Formula & Space group & Theory & Ag root mean square displacement (1D RMSD) at 298 K [Å] & Ba root mean square displacement (1D RMSD) at 298 K [Å] & Sb root mean square displacement (1D RMSD) at 298 K [Å] & O root mean square displacement (1D RMSD) at 298 K [Å] \\
\hline
Ba4AgSb3O12 & Im-3m & DFT (r2SCAN) & 0.075 & 0.087 & 0.059 & 0.112 \\